Calculated properties

When Co$_{2}$Ni (110) (space group I4/mmm) (3.4 Å slab) is calculated with PET-OMat-S (machine-learned potential), the surface energy is 2.46 J/m². We ran DFT (r2SCAN) on Pt$_{2}$Au$_{3}$ (10$\bar{1}$1) (space group R$\bar{3}$m) (7.3 Å slab) and found that its surface energy is 1.36 J/m². When the (11-20) surface of TaCu2 (space group P6/mmm) (6.3 Å film) is calculated with hybrid DFT (HSE06) (remark: doubtful: it includes the strain energy of another functional's geometry), the surface energy is 2.31 J/m². When UCu$_{2}$Ge$_{2}$ (100) (space group I4/mmm) (4.0 Å slab) is calculated with CHGNet 0.3.0 (machine-learned potential), the surface energy is 0.97 J/m². We ran r2SCAN+SOC on the (100) surface of Ga3NAsSb (space group Imm2) (5.6 Å film) (remark: doubtful: it includes the strain energy of another functional's geometry) and found that its surface energy is 0.57 J/m². We ran BLYP on Ag$_{3}$Te$_{2}$ (001) (space group P$\bar{4}$2$_{1}$m) (20.5 Å slab) (remark: doubtful: it includes the strain energy of another functional's geometry) and found that its surface energy is 0.12 J/m². We ran vdW-DF-C09 on PdNiAuIn$_{2}$ (11$\bar{2}$0) (space group P3m1) (4.3 Å slab) (remark: doubtful: it includes the strain energy of another functional's geometry) and found that its surface energy is 1.32 J/m². We ran r2SCAN+SOC on Pt$_{2}$Cu$_{13}$ (010) (space group P$\bar{1}$) (10.7 Å slab) (remark: doubtful: it includes the strain energy of another functional's geometry) and found that its surface energy is 2.00 J/m². We ran DFT (PBEsol) on LaPd$_{5}$Al$_{2}$ (100) (space group I4/mmm) (8.3 Å slab) and found that its surface energy is 1.53 J/m². We ran DFT (PBEsol) on ZnSn$_{4}$ (001) (space group Ccce) (9.8 Å slab) and found that its surface energy is 0.50 J/m². We ran SCAN on GaAlS$_{3}$ (010) (space group Pnma) (7.1 Å slab) (remark: doubtful: it includes the strain energy of another functional's geometry) and found that its surface energy is 0.49 J/m². When the (100) surface of NbPt6Ni2 (space group C2/m) (5.5 Å film) is calculated with MACE-MPA-0 (machine-learned potential), the surface energy is 1.73 J/m².